Calculated properties

[r2SCAN+rVV10] bare Ru(10-10), reaction SiMe3(NMe2) → C5H14NSi* + H* (by C-H scission; SiMe3(NMe2) = (dimethylamino)trimethylsilane), 0.92 nm² cell (remark: r2SCAN+rVV10's magnetism here may be an artefact): C-H distance at the transition state (a bond that the reaction breaks) = 1.49 Å, lower bound on the transition state's imaginary frequency = 817 cm-1, zero-point correction to the transition-state energy (relative to the separated reactants) = -0.13 eV
[r2SCAN+rVV10] Mo(110) (clean surface), reaction Si(nPr)(OMe)3 → SiC5H13O2* + CH2O* + H* (in which further bonds part too; Si(nPr)(OMe)3 = trimethoxy(propyl)silane), 1.12 nm² cell: C-H distance at the transition state (a bond that the reaction breaks) = 1.49 Å, lower bound on the transition state's imaginary frequency = 1108 cm-1
[r2SCAN+rVV10] H-covered Si(001)-(2×1) with rebonded SB step edges, apart from the reacting sites, reaction CH3* + H* → CH4(g) (recombinative desorption) at two neighbouring rebonded atoms at a step's foot (Si-CH3 and Si-H), 4.73 nm² cell: C-H distance at the transition state (a bond that the reaction forms) = 1.33 Å, Si-C distance at the transition state (a bond that the reaction breaks) = 2.16 Å, Si-H distance at the transition state (a bond that the reaction breaks) = 2.01 Å, lower bound on the transition state's imaginary frequency = 1124 cm-1